{"compound": "NiAl intermetallic", "space_group": "No. 221", "system": "freestanding 0.41-nm-thick (111)-oriented thin film, 5 atomic planes, both outermost planes Al, [1-21] transport at 300 K", "method": "r²SCAN", "remark": "not checked against measurements", "conductance per unit width in the ballistic limit [G₀/nm]": 4.64, "ballistic conductance per unit area [×10¹⁵ S/m²]": 0.871, "ballistic conductance per area normalized to the bulk value": 0.832, "conductivity relative to bulk at the same constant relaxation time": 0.879}
{"compound": "amorphous form of HfF4", "system": "reaction HfH* + F* + H2(g) → HfH2* + HF(g) at a top Hf atom (originally bonded to 6 F), 1.39 nm² surface cell", "method": "HSE06-D3(BJ)//r2SCAN+rVV10", "remark": "not checked against measurements; one site of one small amorphous model", "energy change on ligand uptake [eV]": 1.56}
{"compound": "Hf in place of one Al atom in the top plane of the Al-terminated Al3Ta(110) surface", "method": "r2SCAN+rVV10 on rescaled rev-vdW-DF2 geometries", "remark": "the same calculation in rev-vdW-DF2 missed its lab check on pure metals", "E_f(Hf_Al) with respect to solid Hf and Al [eV]": 1.43, "impurity segregation energy, E(this site) − E(same site type 5.3 Å deep) [eV]": 0.06}
{"compound": "the gas-phase reaction [ScCl3]2 → 2 ScCl3", "method": "a collision-limit estimate on CCSD(T)//PBE0-D3(BJ)", "remark": "not checked against measurements", "upper bound on log10(k∞/s⁻¹) at 200 °C": -5.1, "upper bound on log10(k∞/s⁻¹) at 300 °C": -1.0, "upper bound on log10(k∞/s⁻¹) at 400 °C": 1.9}
{"compound": "short-circuited metal-insulator-metal stack (metal: Cr(110), insulator: wurtzite GaN(0001))", "system": "8 cation planes thick, bcc Cr strained to fit the film, single domain", "method": "PBEsol on r2SCAN+rVV10 geometries", "remark": "the same calculation in HSE06 missed its lab check; an interface reacted; sensitive to spin; carriers spilled into the film in r2SCAN+rVV10, so barriers and fields reflect a pinned band edge, not the interface; in GaN, electron barriers came out too high and hole barriers too low", "electron Schottky barrier height with polarization pointing away from the interface [eV]": -0.27, "Φ_n (P pointing toward the interface) [eV]": 1.14, "hole SBH at the interface on the tail side of the polarization vector [eV]": 2.16, "φ_Bp at the interface where P points from the film into the electrode [eV]": 0.74}
{"compound": "gas-phase dissociative ionization e⁻ + Nb(vinyl)F4 → NbF4⁺ + C2H3 + 2 e⁻", "method": "B2GP-PLYP-D3(BJ)//ωB97X-D3(BJ)", "remark": "not checked against measurements", "thermochemical reaction threshold ΔE(0 K) [eV]": 10.96}
{"compound": "H3PO4-mediated Ge–O bond scission in the GeO2 model cluster GeF3-OGe(OH)3 in water", "system": "explicit solvation by 3 further H2O, 1 mol dm⁻³ etchant, by an associative mechanism", "method": "ωB97M-V/C-PCM//B3LYP-D4", "remark": "this method missed its lab check; the change with temperature is unreliable", "log₁₀(k_TST/s⁻¹) per bond (80 °C, [etchant] = 1 M)": 3.8, "log₁₀(k_TST/s⁻¹) per bond (160 °C, [etchant] = 1 M)": 5.4}
{"compound": "indium phosphide InP", "system": "substitutional antimony impurity at the indium site (Sb_In), defects of charge +2 at 1×10²⁰ cm⁻³, 300 K, single-mode relaxation time approximation, no scattering by free electrons or holes", "method": "HSE06 (partly with r2SCAN force constants) + T-matrix and Boltzmann transport", "remark": "the same calculation in r2SCAN missed its lab check on dopants that give free carriers; the defect's scattering is probably a little low", "ν at 50% cumulative κ_L [THz]": 1.4, "phonon MFP at 50% thermal conductivity accumulation [nm]": 710}